Computed values

crystal, space group, functional, B_0 [GPa]
CrTaC2, P4/mmm, PBEsol, 284
Cs2U2HfTiTe10, P2/m, PET-OMat-S (machine-learned potential), 16
TiRuRhZn, P4mm, PET-MAD-S 1.6 (machine-learned potential), 188
La2Pd4As3Te, P-4m2, HSE06, 107
SrPtPoO6, P312, PBEsol, 93
Ca2ZnNBi, P21/m, PBEsol, 51
AgBiF4, P4/mmm, PBEsol, 80
Co2PdNi2, I4/mmm, EAM (force field), 173